First-principles data

At the r²SCAN+rVV10 level, YAlI4 (space group C2/m) shows a length of lattice vector a of 15.51 Å, a lattice parameter b of 4.397 Å, a unit-cell edge length c of 8.087 Å, a crystallographic density Dx of 4.309 g/cc, an average nearest-neighbor distance of 3.042 Å and an Al–neighbour distance averaged over the 6 closest atoms of 3.228 Å.
According to r²SCAN+D3(BJ), ZnSiN2 (space group R3m) (at 5 GPa) has a length of lattice vector a of 3.019 Å, a unit-cell edge length c of 15.38 Å, a crystallographic density Dx of 4.985 g/cc, an average nearest-neighbor distance of 1.759 Å, a shortest N–neighbor distance in the first coordination shell of 1.633 Å and a longest N–neighbour distance in the first coordination sphere of 2.062 Å.